Within r2SCAN meta-GGA, NbPa$_3$Na$_4$N$_8$ (space group No. 166) is found to have a V/N of 15 Å³ per atom.